First-principles data

Task: estimate the r2SCAN meta-GGA result for CoSi<sub>2</sub> (fluorite, C1), Σ11 (113)[1-10] symmetric tilt GB, Ta on Si site (energetically preferred site, 0.94 nm² of boundary area per solute atom).
Answer: minimum Ta-Co distance from the solute 2.37 Å, minimum Ta-Si distance from the solute 2.61 Å, Bader partial charge of the Ta impurity atom 1.35 e, Hirshfeld spin moment of the Ta solute 0.00 Bohr magnetons and Voronoi polyhedral volume of the Ta solute atom 14.7 Å^3